Formula	Space group	Case	Functional	Remark	Mean electron effective mass [m_e]	measured
PbBaSeTe	R3m, No. 160	-	PBEsol	-	0.20	-
Bi3AuO6	P2/m, No. 10	-	mBJ	-	1.04	-
wurtzite boron phosphide	-	-	GFN1-xTB (tight binding)	-	0.54	BP (zincblende, F-43m): electron mass = 0.67 m_e (300 K)
Na2CsPO4	I-42m, No. 121	-	optB88-vdW	-	0.44	-
C6H12N2O8	P-1	at 6 GPa	HSE06+D3	doubtful	3.23	-
C5H7Cl2N5	Pnma, No. 62	-	rVV10	-	2.24	-
arsenic pentachloride	C2/m, No. 12	-	rev-vdW-DF2	-	0.46	-
SnO	Pmn21	-0.5% biaxial strain in the (100) plane	rev-vdW-DF2	-	0.33	-
CaC2N2S2	C2/c, No. 15	-	HSE06	doubtful	1.25	-
CS14	R-3m	-1.5% biaxial strain in the (0001) plane	HSE06+D3	doubtful	0.66	-
Al4GaP4As	I-4, No. 82	-	HSE06	doubtful	0.32	-
Cs2GeCl5Br	I4mm, No. 107	uniaxial [001] strain of +3%, laterally clamped	HSE06	-	0.69	-
Cs2PbF2Br4	I4/mmm	-	HSE06	-	0.60	-
thallium lead iodide	Pnma, No. 62	-	r2SCAN	-	0.35	-
copper aluminum ditelluride	I-42d, No. 122	uniaxial [001] strain of -2.25%, laterally clamped	PBEsol	-	0.17	-
NbScCa2O6	Fm-3m, No. 225	-	LAK	-	0.66	-
TeAsI	P21/m, No. 11	-	rev-vdW-DF2	-	0.20	-
C9H9ClO3	P21	-	rVV10	doubtful	6.16	-
TaBiBa2O6	C2/m, No. 12	(010) biaxial strain, ε∥ = +3%, ε⊥ = 0	PBEsol	-	0.49	-
Cs3NbO4	I-42m	-	r2SCAN	-	0.52	-
NbTaLa2N4O2	Pm, No. 6	constrained to the Y2TaNbN4O2 lattice	HLE16	doubtful	4.90	-
SnZn5S5Se	Pm, No. 6	-	PBEsol	-	0.35	-
TiPb2O4	I4/mmm, No. 139	constrained to the Ca2TiO4 lattice	PBEsol	doubtful	0.63	-
SnGeSi6	I-4, No. 82	(100) biaxial strain, ε∥ = +2.4%, ε⊥ = 0	r2SCAN	-	0.27	-